First-principles data

[TASK] interstitial H near the interface of Al2O3 on cation-terminated In0.5Ga0.5As(001), 4.3 Å into the In0.5Ga0.5As from interface 1, the upper cation-terminated (001) face of In0.5Ga0.5As against Al2O3, bonded to 1 As at charge +1, bonded to 1 Ga at charge -1 (remark: one site in one model; one charge is only metastable; its depth differs with its charge; the same calculation in HSE06 missed its lab check): transition level above valence band of In0.5Ga0.5As (+1/0) = 1.04 eV
[DFT-HSE06] cubic Sc2O3 in Ia-3, Mg on Sc's site next to a vacancy of Sc, in the lowest form on its migration path (remark: the pair may not be bound; a rival form or path lies close; not checked against measurements): relaxation volume (charge -4, Fermi level at the valence band top) = 12.2 Å³, relaxation volume (charge -4, Fermi level at the conduction band bottom) = 7.0 Å³
[BEEF-vdW on rev-vdW-DF2 geometries] adsorbate-free TiC(100), ordered monolayer of the phosphonic acid C6H7O3P (R-PO(OH)2 → RPO3H* + ½ H2, R = phenyl) (remark: this kind of calculation missed its lab check): packing density with the lowest energy per molecule (out of 3.06, 3.57 and 4.29) = 3.57 molecules/nm²
[r2SCAN+rVV10] one Sn adatom at the A step of Os(0001), the step with a square microfacet (remark: this method missed its lab check on metal adatoms): adsorption energy at the step's foot, from the free atom (negative if bound) = -5.961 eV
[r2SCAN with semicore states] amorphous In-Ga mixed oxide with a molar In-to-Ga ratio of 2:1, O atom (bonded to 2 In and 1 Ga at 1.84 to 2.21 Å), defect-free, quenched sample 5 (remark: such values missed their lab check; a learned potential made the glass): quadrupole coupling C_Q of ¹⁷O = 5.39 MHz
[HSE06 ΔSCF on r2SCAN+rVV10 geometries] hydroxylated α-Al2O3(0001), with 15.3 bridging OH per nm², O atom (in a molecule with no bond to the surface; bonded to H and P; donating an H bond to O; one of 2 alike) of intact adsorbed BuPO3H2, coverage 0.73 per nm² (remark: its lab check passed, but had no case like this): core-level O 1s binding energy (from the vacuum level of the adsorbate-free surface, calibrated to one measured line) = 536.74 eV, core-level O 1s binding-energy shift (relative to the substrate's own line) = 2.58 eV
[LAK on r2SCAN geometries] amorphous In-Ga-Zn-O (In:Ga:Zn = 2:3:1), O atom (bonded to 2 Ga and 1 Zn; 3.90 Å from the defect) at an O vacancy with one H 2.0 Å away (charge -1; as H on metal; the missing O was bonded to 1 In and 2 Ga; the metals nearest to the vacant site are In at 1.5 Å, Ga at 2.0 Å, Ga at 2.6 Å, Zn at 3.3 Å and Ga at 3.4 Å) (remark: such values missed their lab check; a learned potential made the glass; it may ionize in a larger cell; metals trap two of the electrons, and in HSE06 such forms are almost never as stable as charge +1): quadrupole coupling C_Q of ¹⁷O = 5.06 MHz
[HSE06-D3(BJ)//r2SCAN+rVV10] β-ZrF4(100) with one added ZrF4 unit, reaction ZrI* + 3 F* → ZrF3I(g) at the added Zr atom (originally bonded to 6 F), 1.54 nm² cell (remark: not checked against measurements): desorption energy of the etch product = 1.74 eV
[DFT-PBEsol] β-Si3N4(0001) covered with NH2 (6.0 nm⁻²) and NH (6.0 nm⁻²), band of the scissor of NH2 bonded to Si (the lower in wavenumber of 2 such; 2 modes per cell) at the reacting site after the step Ru(chd)(CO)3 → Ru(chd)(CO)2* + CO (chd = 1,3-cyclohexadiene), 1.5 nm² cell (remark: not checked against measurements; the product may have lower forms): infrared intensity (per cell, field normal to the surface) = 25 km/mol
[r2SCAN with semicore states] amorphous Ga-Zn mixed oxide with a molar Ga-to-Zn ratio of 2:1, O atom (bonded to 2 Ga and 1 Zn at 1.81 to 2.05 Å), defect-free, quenched sample 6 (remark: such values missed their lab check; a learned potential made the glass): quadrupole coupling C_Q of ¹⁷O = 4.35 MHz
[PBEsol on HSE06 geometries] C in Fd-3m, Li on C's site, charge 0, spin 3/2, about C3v symmetry, nucleus: Li with 4 C at 1.74 to 1.78 Å, part of the defect, 1.74 Å from the atom with the most spin: isotropic ⁷Li hyperfine coupling a = -7.68 MHz, axial ⁷Li hyperfine coupling b (A∥ = a + 2b) = 0.51 MHz, quadrupole coupling eQVzz/h of ⁷Li = 0.01 MHz, net spin on the atom (in its Voronoi cell) = 0.300 electrons
[r2SCAN+rVV10] Ti-doped m-Hf0.25Zr0.75O2 (P21/c), 6.25 cat% Ti, stress-free, one quasi-random Zr23Hf7Ti2O64 cell: mean Bader charge of Ti = 2.35 e, mean Bader charge of Zr = 2.68 e, mean Bader charge of Hf = 2.72 e, mean Bader charge of O = -1.34 e
[DFT-HSE06] ferroelectric orthorhombic hafnium dioxide, point defect Zr_Hf, charge -1, spin 1/2, about C1 symmetry, nucleus: O with 2 Hf at 2.02 to 2.07 Å and 1 Zr at 2.16 Å, 2.16 Å from the atom with the most spin (remark: the electron may be partly the host's own): net p spin on the atom (in its PAW sphere) = -0.003 electrons
[rev-vdW-DF2] dissociation of SiCl4* into SiCl3* and Cl* on the Si-terminated (112) surface of tetragonal MoSi2 precovered with 16.9 Si/nm², 1.24 nm² cell (remark: this method missed its lab check on clean surfaces' barriers; the layer has a lower arrangement that the search missed; the surface itself rearranges; counts from the reactant's rearranged layer; DFT didn't follow the whole path): energy of the transition state relative to the gas-phase reactant = -0.07 eV, energy of the transition state less that on the clean surface, both relative to the gas = -0.48 eV
[DFT-r2SCAN] low quartz (silicon dioxide), (N_O + Na_i) complex, in its lowest form at each charge (remark: the supercell may bias an open shell's anisotropy; not checked against measurements): slope of the formation energy with tensile biaxial strain in the (001) plane (charge +1, Fermi level at the valence band top) = -96 meV/%, slope of the formation energy with tensile strain under uniaxial stress along [100] (charge +1, Fermi level at the valence band top, minimum over orientations) = -76 meV/%, slope of the formation energy with tensile strain under uniaxial stress along [100] (charge +1, Fermi level at the valence band top, maximum over orientations) = 2 meV/%
[PBEsol on HSE06 geometries] bilayer of a-Hf0.5Zr0.5O2 on top of a-SiO2, interstitial H (charge -1; 2.5 Å into the amorphous SiO2 from the interface; nearest its centre are H at 0.0 Å, Si at 1.4 Å and O at 2.3 Å) in a stack (remark: atoms' shifts narrowly missed their lab check; one small model of the interface): initial-state Si 2p binding-energy shift caused by the defect (one atom 1.4 Å from the defect's centre) = -0.98 eV, initial-state O 1s binding-energy shift caused by the defect (one atom 2.3 Å from the defect's centre, the lower in value of 2 sorts there) = -1.29 eV, initial-state O 1s binding-energy shift caused by the defect (one atom 2.3 Å from the defect's centre, the higher in value of 2 sorts there) = -0.28 eV, initial-state O 1s binding-energy shift caused by the defect (one atom 2.4 Å from the defect's centre, the lower in value of 2 sorts there) = -0.15 eV, initial-state O 1s binding-energy shift caused by the defect (mean over 2 atoms 2.4 Å from the defect's centre, the higher in value of 2 sorts there) = -0.04 eV, initial-state Si 2p binding-energy shift caused by the defect (one atom 2.6 Å from the defect's centre) = -0.13 eV
[DFT-HSE06] wurtzite aluminum nitride in P6_3mc, #186, point defect P_Al, net spin 1 μB at charge +1 and 0 μB at charge 0, in a metastable form at charge +1 (remark: one charge is never the lowest (negative U); such values missed their lab check): relaxation energy (charge +1, from the geometry of charge 0) = 1.43 eV, Huang Rhys factor (charge +1, from the geometry of charge 0) = 32, effective phonon energy (charge +1, along the +1/0 configuration coordinate) = 41 meV, relaxation energy (charge 0, from the geometry of charge +1) = 1.75 eV, Huang Rhys factor (charge 0, from the geometry of charge +1) = 28, effective phonon energy (charge 0, along the +1/0 configuration coordinate) = 58 meV
[r2SCAN with HSE06 band edges] ordered In0.25Al0.75As in P-43m, #215, point defect W_i, an ordered alloy (remark: a lower state may be missing): lowest stable charge = 0.00 e
[DFT-r2SCAN] ordered Mg0.25Zn0.75Se in P-43m, #215, point defect Au_Zn, an ordered alloy: distance from the Au atom to its nearest neighbour, Se (charge 0) = 2.57 Å, displacement of the Au atom from the lattice site (charge 0) = 0.01 Å, distance from the Au atom to its nearest neighbour, Se (charge -1) = 2.61 Å, displacement of the Au atom from the lattice site (charge -1) = 0.01 Å
[DFT-HSE06] near-interface H-decorated O_C defect in the polar-face SiO2/4H-SiC stack, 4.2 Å into the 4H-SiC from interface 1, the Si face, (0001), of 4H-SiC against SiO2 (remark: one site in one model; not checked against measurements): binding energy (positive if bound) relative to a free H atom (charge +2 before and after) = -0.45 eV, binding energy (positive if bound) relative to a free H atom (charge +1 before and after) = 2.38 eV, binding energy (positive if bound) relative to a free H atom (charge 0 before and after) = 1.83 eV, binding energy (positive if bound) relative to a free H atom (Fermi level at the VBM of 4H-SiC) = 0.92 eV, binding energy (positive if bound) relative to a free H atom (Fermi level at mid-gap of 4H-SiC) = 2.16 eV, binding energy (positive if bound) relative to a free H atom (Fermi level at the CBM of 4H-SiC) = 2.03 eV
[LC-ωPBE-D3(BJ)/SMD//B3LYP-D4] the aqueous cleavage of the Ge-O bond of Ge(OH)3-OSiH3 (a cluster model of SiGe's oxide) by acid hydrolysis with H3O⁺, no further explicit waters, etchant at 1 mol/L, associative path (remark: this method missed its lab check; with so few waters the barrier may be far off): Gibbs energy barrier at 25 °C (largest rise from the reactants or any minimum reached first) = 60.7 kJ/mol, log10 of the Eyring rate per bond in s⁻¹ (25 °C, 1 mol/L of etchant) = 2.2
[DFT-r2SCAN] excess boron atom in a-TiSi, in one cell, at the most stable site, with nearby atoms Si 2.06, Si 2.08, Ti 2.19, Ti 2.26, Ti 2.27, Ti 2.37, Ti 2.38 Å away (remark: a learned potential made the glass): vibrational frequency of B in the fixed host (lowest of three modes) = 490 cm⁻¹, vibrational frequency of B in the fixed host (middle of three modes) = 550 cm⁻¹, vibrational frequency of B in the fixed host (highest of three modes) = 633 cm⁻¹
[RPBE] P grain-boundary diffusion in the Σ = 11 (113)[1-10] symmetric tilt GB of FCC Cu (remark: the same calculation in r2SCAN missed its lab check): activation energy including any defect formation (along [1-10]) = 1.16 eV, activation energy including any defect formation (along [33-2]) = 1.35 eV, activation energy in the easiest direction minus the bulk's = -0.13 eV, activation energy in the easiest direction minus the bulk's, plus the segregation energy = -0.33 eV
[DFT-r2SCAN] Y-for-W substitution in amorphous W2C, mean over sites (remark: not checked against measurements; a learned potential made the glass): substitution energy (against bulk Y and bulk W) = -0.14 eV